Calculated properties

Al4Ga4N5P3 (No. 6) by PBE → length of lattice vector a 4.784 Å, lattice parameter b 3.440 Å, cell parameter along the c axis 13.97 Å, β (conventional cell) 90.32 °
NiPdGe2 (No. 31) by PBE → length of lattice vector a 3.553 Å, lattice parameter b 5.629 Å, cell parameter along the c axis 6.098 Å, theoretical density 8.452 g/cm^3, mean nearest-neighbor separation 2.440 Å, shortest interatomic contact 2.431 Å